crystal	functional	result
R-3c LaAlO3(10-14) on F-43m ScPtSb(110)	r²SCAN+rVV10 with HSE06 band edges	VBO (LaAlO$_3$ − ScPtSb) -4.21 eV; CBO (LaAlO$_3$ − ScPtSb) 0.255 eV
Fd-3m MgRh2O4(110) on P-62m SrAs(10-10)	r²SCAN+rVV10 with HSE06 band edges	VBO (MgRh$_2$O$_4$ − SrAs) -1.17 eV; CBO (MgRh$_2$O$_4$ − SrAs) 1.38 eV
TiO$_2$ (112) (I4$_1$/amd) deposited on tetragonal CaGeN$_2$ (001)	r²SCAN+rVV10 with HSE06 band edges	VBO (TiO$_2$ − CaGeN$_2$) -2.30 eV; CBO (TiO$_2$ − CaGeN$_2$) -2.72 eV
orthorhombic GeSe (001) deposited on tetragonal Cu$_2$CdSnTe$_4$ (101)	r²SCAN+rVV10 with HSE06 band edges	VBO (GeSe − Cu$_2$CdSnTe$_4$) 0.0639 eV; CBO (GeSe − Cu$_2$CdSnTe$_4$) 0.883 eV
hexagonal CuScO$_2$ (11$\bar{2}$2) deposited on tetragonal AgAlS$_2$ (101), lattice match 2	r²SCAN+rVV10 with HSE06 band edges	VBO (CuScO$_2$ − AgAlS$_2$) -0.269 eV; CBO (CuScO$_2$ − AgAlS$_2$) 0.192 eV
cubic RbBr (100) deposited on tetragonal Ba$_2$HfS$_4$ (001)	r²SCAN+rVV10 with HSE06 band edges	VBO (RbBr − Ba$_2$HfS$_4$) -2.31 eV; CBO (RbBr − Ba$_2$HfS$_4$) 1.42 eV
cubic CsBr (110) deposited on cubic Cu$_2$O (110)	r²SCAN+rVV10 with HSE06 band edges	VBO (CsBr − Cu$_2$O) -2.35 eV; CBO (CsBr − Cu$_2$O) 1.27 eV
Pmc21 ScAlN2(010) [wurtzite (10-10)] on Fd-3m Si(100), fit 4	r²SCAN+rVV10 with HSE06 band edges	VBO (ScAlN$_2$ − Si) -2.44 eV; CBO (ScAlN$_2$ − Si) 0.657 eV
F-43m BN(110) on C2/m SrBi2O4(100)	r²SCAN+rVV10 with HSE06 band edges	VBO (BN − SrBi$_2$O$_4$) -0.203 eV; CBO (BN − SrBi$_2$O$_4$) 2.06 eV
P42/mnm SnO2(101) on P63/mmc WSe2(0001)	r²SCAN+rVV10 with HSE06 band edges	VBO (SnO$_2$ − WSe$_2$) -2.66 eV; CBO (SnO$_2$ − WSe$_2$) -1.22 eV
cubic ScPtSb (110) deposited on cubic Si (110)	r²SCAN+rVV10 with HSE06 band edges	VBO (ScPtSb − Si) 0.677 eV; CBO (ScPtSb − Si) 0.339 eV
orthorhombic BiTaO$_4$ (010) deposited on cubic BeS (110)	r²SCAN+rVV10 with HSE06 band edges	VBO (BiTaO$_4$ − BeS) 1.05 eV; CBO (BiTaO$_4$ − BeS) 1.19 eV
tetragonal Sr$_4$P$_2$O (101) deposited on cubic SrSe (100), lattice match 2	r²SCAN+rVV10 with HSE06 band edges	VBO (Sr$_4$P$_2$O − SrSe) 1.61 eV; CBO (Sr$_4$P$_2$O − SrSe) 0.577 eV
trigonal SnSe$_2$ (0001) deposited on monoclinic Ta$_2$O$_5$ (110)	r²SCAN+rVV10 with HSE06 band edges	VBO (SnSe$_2$ − Ta$_2$O$_5$) 0.423 eV; CBO (SnSe$_2$ − Ta$_2$O$_5$) -2.99 eV
rhombohedral MoS$_2$ (0001) deposited on orthorhombic PtO$_2$ (110)	r²SCAN+rVV10 with HSE06 band edges	VBO (MoS$_2$ − PtO$_2$) 1.23 eV; CBO (MoS$_2$ − PtO$_2$) 0.527 eV
P-3m1 Pd3P2S8(0001) on I4/mmm Sr4As2O(001)	r²SCAN+rVV10 with HSE06 band edges	VBO (Pd$_3$P$_2$S$_8$ − Sr$_4$As$_2$O) -1.74 eV; CBO (Pd$_3$P$_2$S$_8$ − Sr$_4$As$_2$O) -0.963 eV